Task: estimate the DFT-LDA result for orthorhombic ScNbF<sub>8</sub> in No. 38 (remark: doubtful: it includes the strain energy of another functional's geometry).
Answer: formation energy from the elements -3.6 eV/atom

Task: estimate the DD-r2SCANH result for hexagonal stannous oxide (SnO) in No. 186 (in the unit cell of PbO).
Answer: calculated direct band gap 2.943 eV
When unstrained SnO (P4/nmm) is measured, the smallest direct gap is 2.27 eV.